DFT results

| formula | system | method | remark | kinetic barrier from the starting point of the reaction pathway [eV] | transition-state energy relative to the separated reactants [eV] | overall energy barrier (largest increase from any state to a subsequent one, including desorption) [eV] |
|---|---|---|---|---|---|---|
| (101) surface of α-cristobalite SiO$_2$ with a single-silanol density of 4.9 nm⁻² | etch step (*O)3Sn(OH) + HF(g) → (*O)3SnF + H2O(g) (HF replacing OH; Sn in place of the reacting Si atom), supercell cross-section 1.63 nm² | rev-vdW-DF2//r2SCAN+rVV10 | r2SCAN+rVV10 missed its lab check on barriers; a higher saddle may lie on the way; the saddle covers only a later part of the step | 0.24 | -0.63 | 0.81 |